DFT results

the reaction SiHCl3* → SiHCl2* + Cl* on tetragonal WSi2(112) was studied in non-spin-polarized r²SCAN+rVV10//rev-vdW-DF2 in VASP (remark: the same calculation in rev-vdW-DF2 missed its lab check; these minima needn't be the lowest), where its forward barrier from the local minimum just before the transition state equals 0.613 eV and its reverse barrier from the local minimum just after the transition state equals 2.091 eV.
aluminum-doped tetragonal HfO₂ (space group P42/nmc) with Al on 6.25% of its cation sites and compensating vacancies on 1.56% of its O sites (Hf₃₀Al₂O₆₃ SQS supercell, one configuration, matched to the polar phase's (001) plane at 0% biaxial strain, own lowest-energy orientation) was studied in DFT-LDA (remark: the same calculation in r2SCAN+rVV10 missed its lab check; the tetragonal cell is distorted, and is tetragonal only on average), where its mean static permittivity (at fixed strain) equals 28.1, its static permittivity normal to the film (at fixed strain, with its fourfold axis in the film's plane) equals 32.2, its lowest principal static permittivity (at fixed strain) equals 20.6, its middle principal static permittivity (at fixed strain) equals 30.5 and its highest principal static permittivity (at fixed strain) equals 33.2.
The band of the O-H stretch of OH bonded to Mo (one mode per cell) at the reacting site after the step O-MoCl4* + H2O + H2O → O-MoCl3(OH)* + HCl + H2O (earlier: MoCl5 binds at O-H and loses Cl as HCl) on alpha-cristobalite SiO₂ (101) surface carrying 4.9 × 10¹⁴ single silanols/cm² (in-plane cell area of 1.6 nm²) was studied in r²SCAN+rVV10 (remark: not checked against measurements; the product may have lower forms), where its infrared intensity (per cell, field normal to the surface) equals 9.4 km/mol.
Within r2SCAN meta-GGA, an O atom (bonded to 3 Ga; 2.48 Å from the defect) at interstitial H (charge -1; as a hydroxyl; nearest metals Ga at 2.4 Å, Ga at 2.4 Å, Ga at 2.8 Å, Ga at 3.0 Å and Ga at 3.3 Å) in Ga₂O₃ (amorphous) (remark: such values missed their lab check; a learned potential made the glass; metals trap two of the electrons, and in HSE06 such forms are almost never as stable as charge +1; includes a lasting rearrangement of the glass) is found to have a quadrupole coupling C_Q of ¹⁷O of 4.85 MHz and a field-gradient asymmetry η of 0.49.